crystal  system  method  remark  energy required to remove the adatom from the surface to vacuum as a free atom [eV]
one Ta atom adsorbed on clean p(2×2)-reconstructed Si(100) with asymmetric dimers  no chemical reaction with the support  rev-vdW-DF2  the same calculation in r2SCAN+rVV10 missed its lab check; may include a change of the surface itself  6.65